1. polar orthorhombic (Pca21) HfO2 with Sr on 6.25% of the cation sites and compensating vacancies on 3.12% of the O sites, with the dopants filling adjacent cation planes in turn, normal to the polar phase's b axis, stress-free, Hf30Sr2O62 cell, single domain, axis 1 the long one and 3 along the polarization as counted from fluorite: HSE06 (remark: not checked against measurements) e33 piezoelectric coefficient -1.53 C/m2, e31 piezoelectric coefficient -2.51 C/m2, e32 piezoelectric coefficient -1.63 C/m2, e15 piezoelectric coefficient -0.69 C/m2, e24 piezoelectric coefficient 0.22 C/m2